Calculated properties

HSE06 on r2SCAN geometries gives an excess Ni atom in non-crystalline LaAlO3 (q = +3 e, Fermi level in mid-gap, arithmetic mean over the global-minimum sites of the cells) (remark: not checked against measurements; a learned potential made the glass) a solution energy referenced to the isolated Ni atom of -1.17 eV.